1. (100) Al2Sc2La surface in P4/mbm, 8.5 Å thin film: GGA-PBEsol DOS within ~0.2 eV of E_F 1.366 states/eV per atom
2. (100) Ni8P surface in I4/mmm, 10.9 Å thin film: HSE (remark: doubtful: the cells may be in different spin or electronic states, so their differences needn't come from the stated change) DOS within ~0.2 eV of E_F 0.237 states/eV per atom, spin polarisation in the vicinity of the Fermi level 12.86 %, maximum site-projected spin moment 1.213 Bohr magnetons
3. (10-11) hcp Ru surface, 8.2 Å thin film: r2SCAN+D3(BJ)-ATM DOS within ~0.2 eV of E_F 1.086 states/eV per atom
4. (001) BiSn3In surface in P21/m, 8.7 Å thin film: r²SCAN DOS within ~0.2 eV of E_F 0.507 states/eV per atom
5. (110) RhTaZr2 surface in P4/mmm, 7.0 Å thin film: r2SCAN+rVV10 DOS within ~0.2 eV of E_F 1.314 states/eV per atom
6. Ni5Fe4, (100) slab, slab thickness ca. 11 Å, Miller indices {110} in the underlying cubic lattice, Mn substitution at the outermost Fe positions: GGA-PBEsol DOS within ~0.2 eV of E_F 0.986 states/eV per atom, spin polarisation in the vicinity of the Fermi level -64.34 %, maximum site-projected spin moment 3.781 Bohr magnetons
7. YRh2B2C in I4/mmm: HSE DOS within ~0.2 eV of E_F 0.215 states/eV per atom
8. (10-10) AlPt2Ba2 surface in R-3m, 3.8 Å thin film: r²SCAN (remark: doubtful: the cells may differ in a second way, such as a distortion that only some of them made, so their differences needn't come from the stated change) DOS within ~0.2 eV of E_F 0.524 states/eV per atom